{"compound": "rhodium tribromide", "space_group": "C2/m", "system": "at 4 GPa", "method": "rVV10", "lowest optical phonon at the zone centre (negative if imaginary) [cm⁻¹]": 73.96}
{"compound": "ZnPSeS2", "space_group": "C2/m", "method": "r²SCAN+D3(BJ)", "lowest optical phonon at the zone centre (negative if imaginary) [cm⁻¹]": 52.28}
{"compound": "LaCu2InO4", "space_group": "P-3m1", "system": "+1.5% biaxial strain in the (0001) plane", "method": "HISS+SOC", "theoretical smallest direct gap [eV]": 3.103, "energy relative to the unstrained cell [meV/atom]": 4.002, "mean in-plane stress, positive in tension [GPa]": 2.663}
{"compound": "YCuO3", "space_group": "R-3c", "method": "DFT (LDA)", "volume [Å³/atom]": 10.3}